Calculated properties

When Nb on Al's site in InAl3As4 (P-43m) (an ordered alloy) is calculated with r2SCAN (remark: the spin is unsure), the m_loc(Nb), q = -1, PAW-sphere projection is 1.72 μB.